Calculated properties

rev-vdW-DF2 gives MoF6 on Si-terminated tetragonal MoSi2(112) with 9.7 preadsorbed F atoms per nm² (surface cell area 1.24 nm²) (remark: the surface itself rearranges; the layer rearranges into a higher form than its reference, and a lower one may exist; an adsorbed state may be short-lived; may include a further rebuilding of the surface) a closest F(ads)–Si(surf) contact of 1.71 angstrom and a longest intra-adsorbate Mo-F bond length of 2.26 angstrom.